Simulation summary

With MACE-MPA-0 (machine-learned potential), we obtain for AlMoNi₂ [P4/mmm, tetragonal] a lowest optical phonon at the zone centre (negative if imaginary) of 119.2 cm⁻¹. With HSE06, we obtain for GeSe₂Sn [P4/mmm, tetragonal] a computed band gap of 0.00 eV. Calculations on Al₄AsGa₂Sb₅ [P3m1, trigonal] with HSE06 yield a mean electron mass of 0.11 m_e. With LAK, we obtain for WMoSi4C6 [P3m1] a density of states within about 0.4 eV of the Fermi level of 0.281 states/eV per atom. Calculations on AuPdZnZr [F4̄3m, cubic] with HSE06 yield a density of states within about 0.2 eV of the Fermi level of 0.513 states/eV per atom and a mean Fermi velocity of 6.013 10⁵ m/s. Calculations on Ag₂Cs₃KP₂ [Pm, monoclinic] with r2SCAN (remark: without LO-TO splitting) yield a top optical phonon of 284 cm-1. With HSE06, we obtain for Cd₂Mg₂STe₃ [Cm, monoclinic] a hole mass (harmonic mean over directions) of 0.382 m_e, a shear modulus (Hill average) of 15.42 GPa, a Young's modulus (Hill average) of 41.19 GPa, a highest zone-centre vibration of the computed cell of 328.5 cm⁻¹, an energy of mixing from MgCdS2 and MgCdTe2 in the Cm structure of 12.44 meV/atom and a Poisson's ratio (Hill average) of 0.336. Calculations on As₅In₆P [P4̄m2, tetragonal] with PET-MAD-S 1.6 (machine-learned potential) yield a lowest optical phonon at the zone centre (negative if imaginary) of 38.42 cm⁻¹, a mean lattice thermal conductivity at 300 K of 19.80 W/(m K), a lattice thermal conductivity across the c axis at 300 K of 20.49 W/(m K), a lattice thermal conductivity along the c axis at 300 K of 18.43 W/(m K) and a mean lattice thermal conductivity at 300 K with a single isotope of each element of 19.83 W/(m K). With r²SCAN+rVV10, we obtain for O₃SnTi [P2₁/m, monoclinic] (ε_biax = +1.2% in the (010) plane) a volume of 14.3 Å³/atom. Calculations on SrCaTi2N4 [P4mm] with vdW-DF2 yield an elastic constant C13 of 70.38 GPa, an elastic constant C33 of 188.3 GPa, an elastic constant C44 of 42.71 GPa and a Poisson's ratio (Hill average) of 0.361. Calculations on C₆Si₅Ti [P3m1, trigonal] with MS-B86bl yield a hole mass (harmonic mean over directions) of 0.752 m_e. With PBEsol, we obtain for Mg2HgP2 [P3m1] a shear modulus (Hill average) of 25.53 GPa, a Young's modulus (Hill average) of 67.85 GPa, an elastic constant C11 of 112.1 GPa, an elastic constant C12 of 59.39 GPa and an elastic constant C13 of 37.11 GPa.